First-principles data

When a neutral H interstitial in zinc-blende GaAs in F-43m (32-atom cell, Ga-rich) is calculated with GGA-PBEsol (remark: doubtful), the E_form is 1.74 eV.